Calculated properties

rhombohedral AlAg (space group R$\bar{3}$m) by optB88-vdW (remark: doubtful) -> mean Fermi velocity 9.715 10⁵ m/s
rhombohedral AgMg (space group R$\bar{3}$m) by PBE (remark: doubtful) -> mean Fermi velocity 11.17 10⁵ m/s
B2 CoFe (space group Pm-3m) by PBEsol (remark: doubtful) -> mean Fermi velocity 3.423 10⁵ m/s
Cu3Au-type ZnPt$_3$ by optB88-vdW (remark: doubtful) -> mean Fermi velocity 4.073 10⁵ m/s
cubic Ru$_2$TaTi (space group Fm$\bar{3}$m) by PBE -> mean Fermi velocity 3.583 10⁵ m/s
TaNbTc2 (space group Fm-3m) by LDA (VWN) -> mean Fermi velocity 5.118 10⁵ m/s
hexagonal HfN (hafnium mononitride) (space group P6$_3$/mmc) by PBEsol (remark: doubtful) -> mean Fermi velocity 5.175 10⁵ m/s
1T-palladium ditelluride by r2SCAN (remark: doubtful) -> mean Fermi velocity 6.507 10⁵ m/s
O1-CoO2 (space group P-3m1) by optB88-vdW -> mean Fermi velocity 1.556 10⁵ m/s
L21 InCo$_2$Fe by RPBE -> mean Fermi velocity 5.808 10⁵ m/s, largest spin moment on one atom 2.814 μB
Pt3Cd (space group Pm-3m) by r2SCAN+rVV10 (remark: doubtful) -> mean Fermi velocity 4.128 10⁵ m/s
cubic CuNi (space group Pm$\bar{3}$m) by LDA -> mean Fermi velocity 2.135 10⁵ m/s, largest spin moment on one atom 0.174 μB